Computed values

Within HSE, GeMo3SnTi3 (R3) is found to have a theoretical bandgap energy of 0.00 eV.
AgCu2Pd6Zn3 (P-1) was studied in HSE, where its theoretical bandgap energy equals 0.00 eV.
BiLuO4 (C2/c) was studied in HSE, where its theoretical bandgap energy equals 2.27 eV.
CuRu2 (I4/mmm) was studied in PBEsol+DMFT, where its theoretical bandgap energy equals 0.00 eV.
Within GGA-PBEsol, Rb2PdAsP (P21/m) is found to have a theoretical bandgap energy of 0.84 eV.
TiAl3-type InPd3 (I4/mmm) (+0.75% uniaxial strain along [110]) was studied in HSE, where its theoretical bandgap energy equals 0.00 eV.
AgCuAl2O4 (P-6m2) (-1.2% biaxial strain in the (0001) plane) was studied in HSE, where its theoretical bandgap energy equals 2.46 eV.
Within DFT-LDA, AlAs4GaIn4P2 (Cm) (+1.5% biaxial strain in the (001) plane) is found to have a theoretical bandgap energy of 0.00 eV.